Computed values

crystal	system	method	remark	result
Cl_O in amorphous In-Ga-Zn-O (In:Ga:Zn = 1:1:2)	original local environment of the O site: 2 In at 2.04 and 2.17 Å, 2 Zn at 2.07 and 2.10 Å	r²SCAN	a learned potential made the glass; not checked against measurements; one site in one model; includes a lasting rearrangement of the glass	reaction energy of filling the O vacancy (negative if favourable) (from ½Cl2, charge 0 when empty and +1 when filled, Fermi level at the conduction band minimum) -2.68 eV
F_O in a-InGaZnO4	O site, original bond lengths 1.83 Å (Ga), 1.93 Å (Zn), 1.96 Å (Zn)	HSE06 (relaxed in HSE06)	a learned potential made the glass; not checked against measurements; one site in one model; includes a lasting rearrangement of the glass	reaction energy of filling the O vacancy (negative if favourable) (from ½F2, charge 0 when empty and +1 when filled, Fermi level at the conduction band minimum) -4.73 eV; reaction energy of filling the O vacancy (negative if favourable) (from ½F2, charge +2 when empty and +1 when filled, Fermi level at the conduction band minimum) -4.22 eV
O-site N in amorphous Ga-Zn mixed oxide ([Ga]:[Zn] = 1:1)	O site, d(Ga–O) = 1.85, 1.89 Å and d(Zn–O) = 1.97 Å in the defect-free cell	r²SCAN	a learned potential made the glass; not checked against measurements, and a related check on crystals missed; one site in one model; includes a lasting rearrangement of the glass	reaction energy of filling the O vacancy (negative if favourable) (from ½N2, charge 0 when empty and -1 when filled, Fermi level at the conduction band minimum) -0.83 eV; reaction energy of filling the O vacancy (negative if favourable) (from ½N2, charge +2 when empty and -1 when filled, Fermi level at the conduction band minimum) -0.72 eV
Cl_O in amorphous In-Ga-Zn-O (In:Ga:Zn = 10:1:1)	O site, d(Ga–O) = 1.86, 1.87 Å and d(Zn–O) = 1.97 Å in the defect-free cell	HSE06 (relaxed in HSE06)	a learned potential made the glass; not checked against measurements; one site in one model	reaction energy of filling the O vacancy (negative if favourable) (from ½Cl2, charge 0 when empty and +1 when filled, Fermi level at the conduction band minimum) -3.22 eV; reaction energy of filling the O vacancy (negative if favourable) (from ½Cl2, charge +2 when empty and +1 when filled, Fermi level at the conduction band minimum) -1.41 eV
O-site Cl in amorphous Ga-Zn mixed oxide ([Ga]:[Zn] = 2:1)	original local environment of the O site: 2 Ga at 1.94 and 2.13 Å, 2 Zn at 1.97 and 1.98 Å	HSE06 (relaxed in HSE06)	a learned potential made the glass; not checked against measurements; one site in one model	reaction energy of filling the O vacancy (negative if favourable) (from ½Cl2, charge 0 when empty and +1 when filled, Fermi level at the conduction band minimum) -1.72 eV; reaction energy of filling the O vacancy (negative if favourable) (from ½Cl2, charge +2 when empty and +1 when filled, Fermi level at the conduction band minimum) -2.50 eV